ZrTiN (C2/m, monoclinic) by r2SCAN => cell parameter a 11.34 angstrom, cell length b 3.148 angstrom, c lattice constant 5.417 angstrom, calculated density 5.885 g/cm^3, average nearest-neighbor distance 2.136 angstrom, lattice angle β of the conventional cell 116.7 deg
BaCaLa₂Rh (P2/m, monoclinic), strontium substitutional on calcium (Sr_{Ca}), substitution level 1/6 by r2SCAN => cell parameter a 5.639 angstrom, cell length b 5.638 angstrom, c lattice constant 6.126 angstrom, ⟨d_NN⟩ (dopant site, 2-fold coordination) 3.169 angstrom, volume change per atom 0.867 %
Ir5Co9 (P3m1), Ni substituting for Ir (site 5 of 5), 20% Ni by PBEsol => cell parameter a 2.596 angstrom, c lattice constant 28.18 angstrom, ⟨d_NN⟩ (dopant site, 12-fold coordination) 2.522 angstrom, volume change per atom -2.115 %
CaRh₂Al₂ (P4/nmm, tetragonal) by r2SCAN => cell parameter a 4.280 angstrom, c lattice constant 9.828 angstrom
RuNi₅ (Pmmn, orthorhombic) by r2SCAN => cell parameter a 3.564 angstrom, cell length b 7.529 angstrom, c lattice constant 5.027 angstrom, calculated density 9.713 g/cm^3, average nearest-neighbor distance 2.477 angstrom, shortest interatomic distance d_min 2.464 angstrom
Hf₄GaAsN₂ (P6̄m2, hexagonal) by PBEsol => cell parameter a 3.278 angstrom, c lattice constant 12.94 angstrom
marcasite-type ruthenium dinitride, bromine substitutional on nitrogen (Br_{N}), substitution level 1/16 by r2SCAN => cell parameter a 4.128 angstrom, cell length b 4.974 angstrom, c lattice constant 2.823 angstrom, ⟨d_NN⟩ at the dopant site 2.012 angstrom, volume change per atom 7.633 %
ThPdPb (F4̄3m, cubic) by r2SCAN => cell parameter a 6.839 angstrom